SbAsTe3 (C2/m), at 300 K
functional: r2SCAN+rVV10
median phonon group velocity (heat-carrying modes, κ_max direction): 1.2 km s⁻¹
median relaxation time τ of the heat carriers in the direction of maximum thermal conductivity: 8.5 ps

Li2TaNbO4 (P-6m2, No. 187), at a temperature of 300 K
functional: DFT (r2SCAN)
median phonon group velocity (heat-carrying modes, κ_max direction): 3.3 km s⁻¹
median relaxation time τ of the heat carriers in the direction of maximum thermal conductivity: 5.9 ps

BaGeTeO6 (P-31c, No. 163), at a temperature of 600 K
functional: DFT (r2SCAN)
κ-weighted median phonon group velocity for transport along the least conductive direction: 2.1 km s⁻¹
median lifetime of the phonons responsible for heat conduction along the hardest heat-flow direction: 7.2 ps

InSbSe4 (P2/m, No. 10), at a temperature of 300 K
functional: r2SCAN+rVV10
median phonon group velocity (heat-carrying modes, κ_max direction): 1.9 km s⁻¹
median relaxation time τ of the heat carriers in the direction of maximum thermal conductivity: 8.9 ps

NbS2F2 (P-1, No. 2), at a temperature of 600 K
functional: r2SCAN+rVV10
median phonon group velocity (heat-carrying modes, κ_max direction): 3.6 km s⁻¹
median relaxation time τ of the heat carriers in the direction of maximum thermal conductivity: 7.2 ps

MoI3 (P6_3/mcm, No. 193), at a temperature of 600 K
functional: r2SCAN+U+rVV10
median phonon group velocity (heat-carrying modes, κ_max direction): 2.0 km s⁻¹
median relaxation time τ of the heat carriers in the direction of maximum thermal conductivity: 5.1 ps

BaCuScSe3 (Cmcm, No. 63), at a temperature of 300 K
functional: DFT (r2SCAN)
κ-weighted median phonon group velocity for transport along the least conductive direction: 1.7 km s⁻¹
median lifetime of the phonons responsible for heat conduction along the hardest heat-flow direction: 16 ps

BiGaTe (Pm, No. 6), at a temperature of 600 K
functional: r2SCAN+rVV10
κ-weighted median phonon group velocity for transport along the least conductive direction: 0.81 km s⁻¹
median lifetime of the phonons responsible for heat conduction along the hardest heat-flow direction: 23 ps

BaB2C2 (I4/mcm), at 300 K
functional: DFT (r2SCAN)
κ-weighted median phonon group velocity for transport along the least conductive direction: 2.7 km s⁻¹
median lifetime of the phonons responsible for heat conduction along the hardest heat-flow direction: 46 ps

Rb2MnP2S6 (P2_1/c, No. 14), at a temperature of 300 K
functional: r2SCAN+rVV10
κ-weighted median phonon group velocity for transport along the least conductive direction: 1.2 km s⁻¹
median lifetime of the phonons responsible for heat conduction along the hardest heat-flow direction: 6.3 ps

Nb2C (P-3m1, No. 164), at a temperature of 600 K
functional: DFT (r2SCAN)
median phonon group velocity (heat-carrying modes, κ_max direction): 2.1 km s⁻¹
median relaxation time τ of the heat carriers in the direction of maximum thermal conductivity: 18 ps

AuSbTe (C2/c, No. 15), at a temperature of 300 K
functional: r2SCAN+rVV10
median phonon group velocity (heat-carrying modes, κ_max direction): 1.1 km s⁻¹
median relaxation time τ of the heat carriers in the direction of maximum thermal conductivity: 25 ps

fluoborite (Mg3(BO3)F3), at a temperature of 600 K
functional: DFT (r2SCAN)
median phonon group velocity (heat-carrying modes, κ_max direction): 3.0 km s⁻¹
median relaxation time τ of the heat carriers in the direction of maximum thermal conductivity: 2.3 ps

Cs3Fe2S4 (Pnma, No. 62), at a temperature of 300 K
functional: r2SCAN+rVV10
κ-weighted median phonon group velocity for transport along the least conductive direction: 1.0 km s⁻¹
median lifetime of the phonons responsible for heat conduction along the hardest heat-flow direction: 8.5 ps

NiCo3O8 (R-3m, No. 166), at a temperature of 600 K
functional: r2SCAN+U+rVV10
κ-weighted median phonon group velocity for transport along the least conductive direction: 1.6 km s⁻¹
median lifetime of the phonons responsible for heat conduction along the hardest heat-flow direction: 17 ps

Mg2Pd3O8 (C2/m, No. 12), at a temperature of 300 K
functional: DFT (r2SCAN)
median phonon group velocity (heat-carrying modes, κ_max direction): 3.1 km s⁻¹
median relaxation time τ of the heat carriers in the direction of maximum thermal conductivity: 28 ps

CsAs4O6I (P6/mmm, No. 191), at a temperature of 600 K
functional: r2SCAN+rVV10
κ-weighted median phonon group velocity for transport along the least conductive direction: 1.5 km s⁻¹
median lifetime of the phonons responsible for heat conduction along the hardest heat-flow direction: 8.0 ps

BaCu2O3 (Cmmm, No. 65), at a temperature of 300 K
functional: DFT (r2SCAN)
median phonon group velocity (heat-carrying modes, κ_max direction): 2.4 km s⁻¹
median relaxation time τ of the heat carriers in the direction of maximum thermal conductivity: 5.6 ps

NdPS (Pnma, No. 62), at a temperature of 300 K
functional: DFT (r2SCAN)
κ-weighted median phonon group velocity for transport along the least conductive direction: 1.9 km s⁻¹
median lifetime of the phonons responsible for heat conduction along the hardest heat-flow direction: 21 ps

La4N2S3 (Pnnm, No. 58), at a temperature of 600 K
functional: DFT (r2SCAN)
median phonon group velocity (heat-carrying modes, κ_max direction): 2.0 km s⁻¹
median relaxation time τ of the heat carriers in the direction of maximum thermal conductivity: 4.0 ps

BiInSeS2 (P2_1/m, No. 11), at a temperature of 300 K
functional: r2SCAN+rVV10
median phonon group velocity (heat-carrying modes, κ_max direction): 1.2 km s⁻¹
median relaxation time τ of the heat carriers in the direction of maximum thermal conductivity: 6.0 ps

AlBS3 (Cmc21), at 600 K
functional: r2SCAN+rVV10
median phonon group velocity (heat-carrying modes, κ_max direction): 3.3 km s⁻¹
median relaxation time τ of the heat carriers in the direction of maximum thermal conductivity: 4.3 ps

In2Se3 (Imm2, No. 44), at a temperature of 600 K
functional: r2SCAN+rVV10
κ-weighted median phonon group velocity for transport along the least conductive direction: 1.0 km s⁻¹
median lifetime of the phonons responsible for heat conduction along the hardest heat-flow direction: 7.2 ps

Sn3O4 (P2_1/c, No. 14), at a temperature of 600 K
functional: r2SCAN+rVV10
κ-weighted median phonon group velocity for transport along the least conductive direction: 1.4 km s⁻¹
median lifetime of the phonons responsible for heat conduction along the hardest heat-flow direction: 36 ps

SiSe (Cmc2_1, No. 36), at a temperature of 300 K
functional: r2SCAN+rVV10
κ-weighted median phonon group velocity for transport along the least conductive direction: 1.4 km s⁻¹
median lifetime of the phonons responsible for heat conduction along the hardest heat-flow direction: 51 ps

ScSbS3 (P2_1/m, No. 11), at a temperature of 600 K
functional: r2SCAN+rVV10
κ-weighted median phonon group velocity for transport along the least conductive direction: 1.4 km s⁻¹
median lifetime of the phonons responsible for heat conduction along the hardest heat-flow direction: 42 ps

1111-type CaFeAsF, at a temperature of 300 K
functional: DFT (r2SCAN)
κ-weighted median phonon group velocity for transport along the least conductive direction: 2.0 km s⁻¹
median lifetime of the phonons responsible for heat conduction along the hardest heat-flow direction: 19 ps

AgScTe2O8 (Cmmm, No. 65), at a temperature of 300 K
functional: DFT (r2SCAN)
median phonon group velocity (heat-carrying modes, κ_max direction): 2.8 km s⁻¹
median relaxation time τ of the heat carriers in the direction of maximum thermal conductivity: 3.3 ps

BaIn2O4 (Pnma), at 300 K
functional: DFT (r2SCAN)
median phonon group velocity (heat-carrying modes, κ_max direction): 2.0 km s⁻¹
median relaxation time τ of the heat carriers in the direction of maximum thermal conductivity: 6.9 ps

KCrO2 (R-3m), at 600 K
functional: r2SCAN+U
κ-weighted median phonon group velocity for transport along the least conductive direction: 3.0 km s⁻¹
median lifetime of the phonons responsible for heat conduction along the hardest heat-flow direction: 5.0 ps

LaUO2Cl2 (P4mm, No. 99), at a temperature of 600 K
functional: r2SCAN+U
median phonon group velocity (heat-carrying modes, κ_max direction): 2.1 km s⁻¹
median relaxation time τ of the heat carriers in the direction of maximum thermal conductivity: 2.0 ps

RbNaTiO3 (C2/c, No. 15), at a temperature of 600 K
functional: DFT (r2SCAN)
median phonon group velocity (heat-carrying modes, κ_max direction): 3.2 km s⁻¹
median relaxation time τ of the heat carriers in the direction of maximum thermal conductivity: 0.51 ps